Simulation summary

r²SCAN+rVV10 shifted to the HSE06 gap predicts that IrBrCl$_{2}$ [Cm] has a long-wavelength refractive index of 2.23, an optical permittivity ε$_{opt}$ of 4.99, a refractive index at a wavelength of 589 nm of 2.34, a birefringence Δn at long wavelengths of 0.214, a birefringence (λ = 589 nm) of 0.264 and a reciprocal dispersive power of 14.

r²SCAN+rVV10 shifted to the HSE06 gap gives copper zirconium bromide (Cu$_{2}$ZrBr$_{6}$) [R-3] a long-wavelength refractive index of 2.22, an optical permittivity ε$_{opt}$ of 4.91, a refractive index at a wavelength of 589 nm of 2.44, a birefringence Δn at long wavelengths of 0.206, a birefringence (λ = 589 nm) of 0.324 and a photon energy at which the direct absorption coefficient reaches 1 μm⁻¹ of 2.77 eV.

r²SCAN+rVV10 shifted to the HSE06 gap gives C$_{16}$H$_{10}$N$_{2}$O$_{3}$ [P-1] a long-wavelength refractive index of 1.85, an optical permittivity ε$_{opt}$ of 3.42, a refractive index at a wavelength of 589 nm of 1.92, a birefringence Δn at long wavelengths of 0.310, a birefringence (λ = 589 nm) of 0.361 and a reciprocal dispersive power of 17.

r²SCAN shifted to the HSE06 gap predicts that neodymium yttrium copper oxide (NdYCu$_{2}$O$_{4}$) [P-3m1] has a long-wavelength refractive index of 2.06, an optical permittivity ε$_{opt}$ of 4.24, a refractive index at a wavelength of 589 nm of 2.15, a birefringence Δn at long wavelengths of 0.133, a birefringence (λ = 589 nm) of 0.171 and a reciprocal dispersive power of 16.